amorphous HfO2 with a surface fluorine density of 6.7 nm⁻², F atom (bonded to W, and to Hf of the surface; one of 3 alike) of intact adsorbed WF6, at a coverage of 0.84/nm²; r2SCAN+rVV10 (remark: one small patch, and a learned potential made the glass; the surface is metastable, as it has a lower form; a bond of the surface opens); bond length F-W: 2.05 Å; bond length F-Hf (to the surface): 2.19 Å; height above the adsorbate-free surface's top heavy atom: -1.7 Å